First-principles data

## CaMg2WN4 (Pmn21)
r2SCAN results
largest longitudinal piezoelectric stress constant: 1.18 C m⁻²
maximum longitudinal piezoelectric strain coefficient: 15.0 pC/N
maximum shear piezoelectric coefficient d: 18.3 pC/N
abs(dh): 3.7 pC/N
maximum g33 over all directions: 128 mV m/N
highest electromechanical coupling constant K² (thickness mode): 9.2 %

## MgCd4Se5 (I-4)
r2SCAN+rVV10 and r2SCAN results
largest longitudinal piezoelectric stress constant: 0.26 C m⁻²
maximum longitudinal piezoelectric strain coefficient: 5.9 pC/N
maximum shear piezoelectric coefficient d: 10.2 pC/N
abs(dh): 0.0 pC/N
maximum g33 over all directions: 71.9 mV m/N
highest electromechanical coupling constant K² (thickness mode): 1.0 %

## Sr2YGaS5 (Cmc2_1)
r2SCAN results
largest longitudinal piezoelectric stress constant: 0.11 C m⁻²
maximum longitudinal piezoelectric strain coefficient: 5.5 pC/N
maximum shear piezoelectric coefficient d: 9.5 pC/N
abs(dh): 1.8 pC/N
maximum g33 over all directions: 50.3 mV m/N
highest electromechanical coupling constant K² (thickness mode): 0.1 %

## Li2GeO3 (Cmc21)
r2SCAN results
largest longitudinal piezoelectric stress constant: 1.09 C m⁻²
maximum longitudinal piezoelectric strain coefficient: 11.1 pC/N
maximum shear piezoelectric coefficient d: 13.7 pC/N
abs(dh): 1.3 pC/N
maximum g33 over all directions: 136 mV m/N
highest electromechanical coupling constant K² (thickness mode): 11.4 %

## Ga3O3(PO4) (R3m)
r2SCAN results
largest longitudinal piezoelectric stress constant: 1.06 C m⁻²
maximum longitudinal piezoelectric strain coefficient: 6.1 pC/N
maximum shear piezoelectric coefficient d: 11.2 pC/N
abs(dh): 2.2 pC/N
maximum g33 over all directions: 68.4 mV m/N
highest electromechanical coupling constant K² (thickness mode): 4.9 %

## defect chalcopyrite MgGa2Se4
r2SCAN+rVV10 and r2SCAN results
largest longitudinal piezoelectric stress constant: 0.17 C m⁻²
maximum longitudinal piezoelectric strain coefficient: 2.9 pC/N
maximum shear piezoelectric coefficient d: 7.6 pC/N
abs(dh): 0.0 pC/N
maximum g33 over all directions: 37.3 mV m/N
highest electromechanical coupling constant K² (thickness mode): 0.5 %

## Y6Al2SiS14 (P3)
r2SCAN results
largest longitudinal piezoelectric stress constant: 1.65 C m⁻²
maximum longitudinal piezoelectric strain coefficient: 53.8 pC/N
maximum shear piezoelectric coefficient d: 58.4 pC/N
abs(dh): 12.9 pC/N
maximum g33 over all directions: 203 mV m/N
highest electromechanical coupling constant K² (thickness mode): 18.9 %

## KH4C2PO6 (P2_1)
r2SCAN results
largest longitudinal piezoelectric stress constant: 0.60 C m⁻²
maximum longitudinal piezoelectric strain coefficient: 13.8 pC/N
maximum shear piezoelectric coefficient d: 15.5 pC/N
abs(dh): 8.0 pC/N
maximum g33 over all directions: 231 mV m/N
highest electromechanical coupling constant K² (thickness mode): 12.2 %

## 3R-MoSeS (R3m)
r2SCAN+rVV10 and r2SCAN results
largest longitudinal piezoelectric stress constant: 0.56 C m⁻²
maximum longitudinal piezoelectric strain coefficient: 8.3 pC/N
maximum shear piezoelectric coefficient d: 8.6 pC/N
abs(dh): 7.6 pC/N
maximum g33 over all directions: 136 mV m/N
highest electromechanical coupling constant K² (thickness mode): 4.9 %

## GaPSeS3 (P1)
r2SCAN results
largest longitudinal piezoelectric stress constant: 0.11 C m⁻²
maximum longitudinal piezoelectric strain coefficient: 2.3 pC/N
maximum shear piezoelectric coefficient d: 8.2 pC/N
abs(dh): 2.0 pC/N
maximum g33 over all directions: 33.1 mV m/N
highest electromechanical coupling constant K² (thickness mode): 0.3 %

## ZnGeTeO6 (P312)
r2SCAN results
largest longitudinal piezoelectric stress constant: 0.01 C m⁻²
maximum longitudinal piezoelectric strain coefficient: 0.2 pC/N
maximum shear piezoelectric coefficient d: 1.6 pC/N
abs(dh): 0.0 pC/N
maximum g33 over all directions: 1.4 mV m/N
highest electromechanical coupling constant K² (thickness mode): 0.0 %

## AgHg2GaS4 (I-42m)
r2SCAN results
largest longitudinal piezoelectric stress constant: 0.69 C m⁻²
maximum longitudinal piezoelectric strain coefficient: 14.6 pC/N
maximum shear piezoelectric coefficient d: 31.9 pC/N
abs(dh): 0.0 pC/N
maximum g33 over all directions: 85.5 mV m/N
highest electromechanical coupling constant K² (thickness mode): 3.1 %

## LaV3O9 (C222_1)
r2SCAN results
largest longitudinal piezoelectric stress constant: 0.02 C m⁻²
maximum longitudinal piezoelectric strain coefficient: 1.9 pC/N
maximum shear piezoelectric coefficient d: 9.7 pC/N
abs(dh): 0.0 pC/N
maximum g33 over all directions: 19.8 mV m/N
highest electromechanical coupling constant K² (thickness mode): 0.0 %

## Ge2ON2 (Imm2)
r2SCAN results
largest longitudinal piezoelectric stress constant: 0.39 C m⁻²
maximum longitudinal piezoelectric strain coefficient: 3.3 pC/N
maximum shear piezoelectric coefficient d: 7.6 pC/N
abs(dh): 0.1 pC/N
maximum g33 over all directions: 53.3 mV m/N
highest electromechanical coupling constant K² (thickness mode): 1.5 %

## YInSe3 (P3m1)
r2SCAN+rVV10 and r2SCAN results
largest longitudinal piezoelectric stress constant: 0.71 C m⁻²
maximum longitudinal piezoelectric strain coefficient: 18.0 pC/N
maximum shear piezoelectric coefficient d: 15.2 pC/N
abs(dh): 15.2 pC/N
maximum g33 over all directions: 198 mV m/N
highest electromechanical coupling constant K² (thickness mode): 13.1 %

## Na3P3O6N3H3·H2O (C2)
r2SCAN results
largest longitudinal piezoelectric stress constant: 0.11 C m⁻²
maximum longitudinal piezoelectric strain coefficient: 2.2 pC/N
maximum shear piezoelectric coefficient d: 4.9 pC/N
abs(dh): 0.4 pC/N
maximum g33 over all directions: 47.3 mV m/N
highest electromechanical coupling constant K² (thickness mode): 0.3 %